Simulation summary

- SiO2/4H-SiC(1-100), Si atom (bonded to 3 C at 1.89 to 1.97 Å and 1 Si at 2.59 Å; 1.9 Å from the defect's centre; 1.9 Å into the 4H-SiC from the interface) at a C vacancy (charge -2; 3.7 Å into the 4H-SiC from the interface) in a stack: HSE06 (remark: one small model of the interface) intrinsic-atomic-orbital (IAO) charge of Si (ground state) 0.55 e